r²SCAN gives an O atom (bonded to 1 In, 1 Ga and 1 Zn; 3.10 Å from the defect) at an O vacancy (charge 0; the missing O was bonded to 2 In and 1 Ga; nearest metals In at 2.4 Å, In at 2.5 Å, Ga at 3.1 Å, Ga at 3.4 Å and In at 3.5 Å) in amorphous InGaZnO4 of low density (5.24 g/cm³) (remark: not checked against measurements; a learned potential made the glass; with the core hole its sign may differ) an O 1s XPS binding energy shift (initial-state approximation) referenced to the mean of all O sites in the defect-free film of 0.26 eV and an O 1s binding energy shift without final-state effects, relative to the same atom in the absence of the defect of 0.39 eV. LAK on r2SCAN geometries gives an In atom (bonded to 5 O; to 6 O without the defect; 2.46 Å from the defect) at an O vacancy holding one H (charge -1; as H on metal; the missing O was bonded to 1 In and 3 Zn; nearest metals Zn at 2.0 Å, Zn at 2.1 Å, Zn at 2.4 Å, In at 2.5 Å and Zn at 3.1 Å) in amorphous In-Zn-O with In:Zn = 1:3 (remark: such values missed their lab check, which had only other elements; a learned potential made the glass; it may ionize in a larger cell; metals trap two of the electrons, and in HSE06 such forms are almost never as stable as charge +1; includes a lasting rearrangement of the glass) a ¹¹⁵In nuclear quadrupole coupling constant (C_Q) of 324 MHz. HSE06 (relaxed in HSE06) gives Cl on O's site in amorphous In-Ga-Zn oxide (In:Ga:Zn = 1:1:2) (Fermi level at the conduction band minimum, against ½Cl2 and ½O2) (remark: a learned potential made the glass; not checked against measurements) a standard deviation of the site-dependent formation energy for the charge state q = +1 of 0.42 eV. DD-RSH-CAM predicts that yttrium-site molybdenum in Al3 N4 Y1 [Cm, monoclinic] (ordered alloy) has a most positive stable charge of 3 e and a lowest stable charge state of -1 e. rev-vdW-DF2 gives the reaction HCOOH* + Br* → HCOO* + HBr* on the Mo(110) surface an O-H separation at the saddle point for the dissociating bond of 1.76 Å, a forming H-Br bond distance at the TS of 1.53 Å, a transition-state imaginary-mode wavenumber with immobile slab atoms, sign dropped of 76 cm^-1, a Bader charge on the adsorbate in the transition state (net) of -1.35 e and a change in forward activation energy on including zero-point energy of -0.14 eV. PBE0-D3(BJ)/SMD//B3LYP-D4 predicts that the aqueous oxidation of the Si-As bond of SiH2(OH)-AsH2 (a cluster model of arsenic-doped silicon) by HO2⁻ (stepwise oxidation mechanism, 3 additional explicit waters, etchant concentration 1 mol/L) (remark: this method missed its lab check) has an overall free-energy barrier ΔG‡ (25 °C, largest climb from the reactants or any earlier minimum) of 41.9 kJ/mol and a common logarithm of the transition-state theory (TST) rate per bond per second in 1 molar etchant at 25 °C of 5.5. PBEsol + Boltzmann transport gives one oxygen atom per cell adsorbed on CsCl-type RuSi(110) (lateral cell area of 96 Å²) (remark: the same calculation in r2SCAN missed its lab check on pure metals; a wider cell would probably scatter more) a non-specularity 1 − p of electron scattering (0 if specular) of 0.358, a resistivity size-effect coefficient per surface, Δρ × t, thick-film limit, average over current directions of 11.12 μΩ cm nm, a Δρ·d per surface, thick-film limit, I ∥ [001] of 5.44 μΩ cm nm, a Δρ·d per surface, thick-film limit, I ∥ [1-10] of 16.79 μΩ cm nm, a cross section for diffuse scattering per defect of 9.8 Å² and a defect-induced increase in the resistivity-thickness product, scaled to a defect density of 1 nm⁻² of 3.03 μΩ cm nm. rev-vdW-DF2//r2SCAN+rVV10 gives the removal of one surface atom as SiCl4(g) on β-Si₃N₄(0001) with 6.0 OH per nm² and 6.0 NH per nm², after exchanging 6.0 OH per nm² for Cl (1.50 nm² slab cell) (remark: not checked against measurements; an upper bound; the starting surface has a lower form) an E_removal (easiest site found, any ligands from the surface) of 7.71 eV. ωB97M-V/C-PCM//B3LYP-D4 predicts that Si–N bond cleavage in Si(NH₂)₃-NHSiH₃ (a silicon nitride cluster model) by OH⁻ with N(CH₃)₄⁺ in aqueous solution (extra explicit H2O: 3, etchant: 1 mol/L, preassociated, mechanism: associative) (remark: this method missed its lab check; ωB97M-V's Si-N barriers are far below those from measured etch rates) has an overall free-energy barrier ΔG‡ (25 °C, largest climb from the reactants or any earlier minimum) of 81.2 kJ/mol and a base-10 logarithm of the per-bond Eyring rate in s⁻¹ at 25 °C and a pre-associated etchant concentration of 1 mol L⁻¹ of -1.4. r2SCAN on r2SCAN+rVV10 geometries gives a free-standing (101) slab of polar orthorhombic (Pca21) ZrO₂ with 8 cation layers (polar c axis, 3 O adsorbed as peroxide per 37 Å² cell on each surface) (remark: not checked against measurements; includes the effect of the field from its faces' net charge) a slab energy in excess of the bulk crystal and free O₂ at 0 K, divided by the total area of both surfaces of 2.229 J/m^2, a relative energy ΔE taking the bulk m-phase (P21/c) and isolated O₂ at 0 K as zero of 694.9 meV per cation and an energy of the peroxide-bearing film minus that of the bare film and the O₂ consumed, per added O of 0.253 eV. transition-state theory on r2SCAN+rVV10 gives one Cl2 molecule in densified amorphous SiO2 (at one cell's bottleneck, in a ring of 9 Si and 9 O atoms, centred 1.83 Å from the nearest atom of the undisturbed glass, closest contact Cl to O 2.48 Å) (remark: not checked against measurements; the glass is a bond-switching model; for the intact gas, which may also react with the glass; uncertain by an order of magnitude or more; a real film may be far more permeable) a common logarithm of that cell's permeation coefficient in mol/(m s Pa) for a dilute gas at 25 °C of -82.0, a common logarithm of that cell's permeation coefficient in mol/(m s Pa) for a dilute gas at 200 °C of -57.9, a common logarithm of that cell's permeation coefficient in mol/(m s Pa) for a dilute gas at 400 °C of -45.6 and a common logarithm of that cell's permeation coefficient in mol/(m s Pa) for a dilute gas at 900 °C of -33.1. scalar-relativistic PBE0 gives an isolated pair of neutral Zn and Hf atoms (lowest electronic state found, relative to the separate atoms) (remark: not checked against measurements; lacks spin-orbit coupling, which matters here) an interatomic potential at 1 Å of 156.2 eV, an interatomic potential at 1.1 Å of 98.65 eV, an interatomic potential at 1.2 Å of 63.24 eV, an interatomic potential at 1.3 Å of 41.12 eV, an interatomic potential at 1.4 Å of 27.23 eV and an interatomic potential at 1.5 Å of 18.35 eV. optB88-vdW//r2SCAN+rVV10 gives the reaction [C4H10O3P]H* + HfCp(NMe2)3 → [C4H10O3P]Hf(C5H5)(NMe2)2* + HNMe2 (HfCp(NMe2)3 = (cyclopentadienyl)tris(dimethylamido)hafnium) at a full inhibitor layer of butylphosphonic acid (bound by BuPO3H2 + OH* → PC4H10O3* + H2O; 3.3 per nm²) on non-crystalline HfO₂ with 6.7 surface OH groups per square nanometer (in-plane cell area 1.19 nm²) (remark: not checked against measurements; one patch of a glass that a learned potential made) a reaction energy to the adsorbed products, relative to the separated reactants of -0.94 eV and a reaction energy between isolated reactants and isolated products of -0.84 eV. r²SCAN gives polar orthorhombic (Pca2_1) Hf₀.₅Zr₀.₅O₂, La on 6.25% of cation sites, Sc on 6.25% of cation sites, compensating O vacancies on 3.12% of O sites (zero external stress, one Hf₁₄Zr₁₄La₂Sc₂O₆₂ SQS supercell, one domain, index 1 for the long axis and 3 for the polar axis, pointing along P relative to fluorite) (remark: not checked against measurements; the polar phase is strongly distorted) an elastic modulus C44 of 70 GPa, an elastic modulus C55 of 53 GPa and an elastic modulus C66 of 86 GPa. HSE06-D3(BJ)//r2SCAN+rVV10 predicts that the reaction O-[C4H12NSi]* + Mo(NtBu)2(NMe2)2 → O-Mo(NtBu)2(NMe2)* + [C4H12NSi]NMe2 (Mo(NtBu)2(NMe2)2 = bis(tert-butylimido)bis(dimethylamido)molybdenum) at a full inhibitor layer of bis(dimethylamino)dimethylsilane (bound by SiMe2(NMe2)2 + H* → SiC4H12N* + C2H7N; 1.8 per nm²), less one molecule per cell, on non-crystalline Al₂O₃ with 7.2 surface OH groups per square nanometer (in-plane cell area 1.11 nm²) (remark: not checked against measurements; an unconfirmed saddle; crowded by its periodic images; one patch of a glass that a learned potential made; other bonds change too; the slab has a lower form) has an activation energy Ea referenced to the adsorbed state of 1.81 eV. rev-vdW-DF2 gives the band of the antisymmetric Si-H stretch of SiH2 bonded to Cl and Si (one mode per cell) at the reacting site after the step SiH2Cl2(g) → SiH2Cl* + Cl* (at two bonded surface atoms (bare Si and bare Si)) on H-terminated Si(110) (apart from the reaction site) (1.3 nm² per periodic cell) (remark: not checked against measurements; the product may have lower forms) a surface-normal component of the infrared intensity per cell of 1.1 km/mol. DD-PBE0 gives oxygen vacancy in amorphous In–Ga–O (In:Ga = 3:1) (sample-averaged, Fermi level at the conduction band minimum (n-type limit), ½O₂ reference) (remark: a learned potential made the glass; not checked against measurements) an E_f at the most stable site (q = +2) of 1.93 eV and an E_f at the most stable site (q = 0) of 2.31 eV. r2SCAN-D4//ωB97X-D3(BJ) gives the gas-phase dissociative ionization e⁻ + SiCpH2 → SiCpH⁺ + H + 2 e⁻ (remark: not checked against measurements) a 0 K thermochemical threshold energy of 9.58 eV. r2SCAN+rVV10 gives an adsorbed Mo monomer on compressively strained Co(0001) (1.5%, biaxial) (remark: this method missed its lab check on metal adatoms) an adatom binding energy relative to the free atom (negative = bound) of -3.406 eV. RPBE//rev-vdW-DF2 gives PF₃-covered Al-terminated RuAl(100) (slab cell with a surface area of 1.07 nm²) (remark: not checked against measurements) a mean energy of adsorption per adsorbed species at 0.9 nm⁻² (more negative = stronger binding, zero = unbound) of -1.28 eV, a mean energy of adsorption per adsorbed species at 1.9 nm⁻² (more negative = stronger binding, zero = unbound) of -1.14 eV and a mean energy of adsorption per adsorbed species at 2.8 nm⁻² (more negative = stronger binding, zero = unbound) of -0.99 eV. PBE0-D3(BJ)//ωB97X-D3(BJ) gives the gas-phase dissociative ionization e⁻ + H2NO → HNO⁺ + H + 2 e⁻ (remark: not checked against measurements) a 0 K thermochemical threshold energy of 12.95 eV. optB88-vdW//rev-vdW-DF2 gives CNH₂(ads) on CoSi(100) with Co/Si termination (remark: the same calculation in rev-vdW-DF2 missed its lab check) an E_f [CH₄(g)/NH₃(g)/H₂(g) reference] of 1.59 eV. rev-vdW-DF2 predicts that surface decomposition of Ru(CH₂CHCH₂)* to Ru* + CH₂CHCH₂* over Ru(0001) has a Ru-C separation at the saddle point for the dissociating bond of 2.93 Å, a transition-state imaginary-mode wavenumber with immobile slab atoms, sign dropped of 57 cm^-1, a Bader charge on the adsorbate in the transition state (net) of -0.49 e and a change in forward activation energy on including zero-point energy of -0.11 eV. r²SCAN predicts that a C3≡Si• dangling bond near the SiO₂/4H-SiC polar-face interfaces, model 3 (0.6 Å into the 4H-SiC from interface 1, the Si face, (0001), of 4H-SiC against SiO2, total charge 0, reaction: Si• + H2 → Si-H + H) (remark: one path at one site in one model; the released atom ends up bonded, not free; the same calculation in HSE06 missed its lab check) has an activation energy for the reverse reaction, Ea,r of 2.16 eV. r²SCAN gives an In atom (bonded to 6 O; 2.57 Å from the defect) at interstitial H (charge +1; as a hydroxyl; nearest metals Zn at 2.5 Å, Ga at 2.5 Å, In at 2.6 Å, Ga at 2.7 Å and In at 2.8 Å) in In-Ga-Zn oxide (amorphous, 2:1:1 metal atomic ratio) (remark: not checked against measurements; a learned potential made the glass; without the cell's charged background, about 0.2 eV higher per unit of positive charge; with the core hole its sign may differ) an In 1s XPS binding energy shift (initial-state approximation) referenced to the mean of all In sites in the defect-free film of -0.39 eV and an In 1s binding energy shift without final-state effects, relative to the same atom in the absence of the defect of 0.29 eV. r2SCAN+rVV10 predicts that wurtzite-structure GaN with 33.3% of its cation sites occupied by Yb (fully relaxed, single Ga₃₂Yb₁₆N₄₈ SQS) has an average Bader charge of Ga of 1.63 e, an average Bader charge of Yb of 1.92 e and an average Bader charge of N of -1.73 e. r²SCAN predicts that NaTl-type lithium aluminide (geometry optimized at the r²SCAN level) has a ballistic conductance per unit area across the (001) plane of 0.177 ×10¹⁵ S/m², a ballistic conductance per unit area across the (110) plane of 0.178 ×10¹⁵ S/m² and a ballistic conductance per unit area across the (111) plane of 0.175 ×10¹⁵ S/m². PBEsol + dilute-defect thermodynamics gives a missing tungsten atom in pentatungsten trisilicide [I4/mcm, tetragonal] (crystallographic W site with multiplicity 4 and Wyckoff letter b) (remark: not checked against measurements) an E_f,eff (low T, stoichiometric composition) of 0.61 eV. r2SCAN+rVV10 on r2SCAN geometries predicts that an extra Sn atom in fluorosilicate glass (SiOF) with 7% F (Fermi level at mid-gap) (remark: not checked against measurements; the glass is a bond-switching model) has a minimum-energy charge state q of 1 e. LDA predicts that tetragonal (P42/nmc) ZrO2 with Gd on 12.5% of the cation sites, Ce on 6.25% of the cation sites and compensating vacancies on 3.12% of the O sites (stress-free, one quasi-random Zr26Gd4Ce2O62 cell) (remark: not checked against measurements) has an orientationally averaged ε∞ of 5.57. HSE06 on r2SCAN geometries gives an O atom (bonded to 4 Zn; 2.47 Å from the defect) at interstitial H (charge +1; as a hydroxyl; nearest metals Zn at 2.3 Å, Zn at 2.4 Å, Zn at 2.5 Å, Zn at 2.7 Å and Zn at 2.7 Å) in amorphous Ga-Zn-O with Ga:Zn = 1:5 (remark: such values missed their lab check; a learned potential made the glass; includes a lasting rearrangement of the glass) an electric quadrupole coupling constant C_Q of the O-17 nucleus of -2.06 MHz. r2SCAN+rVV10 on r2SCAN geometries gives an Ag atom inserted into amorphous Na₂Si₂O₅ (total charge -1, EF halfway between the band edges, sample mean over cells with the metal at each cell's lowest-energy site) (remark: not checked against measurements; a learned potential made the glass) a dissolution energy relative to bulk Ag of 3.65 eV and a solution energy relative to an isolated Ag atom of 0.48 eV.